{"compound": "α-cristobalite SiO2(101) with 4.9 single silanols per nm²", "system": "band of the skeletal bend at C bonded to O and Ru (mixed with the skeletal bend at Ru bonded to seven C and O; the 3rd highest in wavenumber of 3 such; one mode per cell) at the reacting site after the step O-H* + RuCpEt(CO)2 → O-Ru(C5H5)(CO)2* + C2H6, 1.6 nm² cell", "method": "r2SCAN+rVV10", "remark": "the product may have lower forms", "share of the named motion in the band [%]": 57}